First-principles data

Crystal; Case; Method; Remark; Surface distortion energy [eV]; Deformation energy of the adsorbate [eV]; Interaction energy of the deformed adsorbate and surface [eV]; Change in nonlocal dispersion energy on adsorption [eV]
Hf(OiPr)4 adsorbed on amorphous SiO2 with 2.1 OSiMe3 and 2.1 OH per nm²; coverage 0.69 per nm², intact; r2SCAN+rVV10; "one small patch, and a learned potential made the glass; the surface is metastable, as it has a lower form; at best metastable, as a reacted form is lower in r2SCAN+rVV10"; 0.41; 0.60; -2.10; -1.20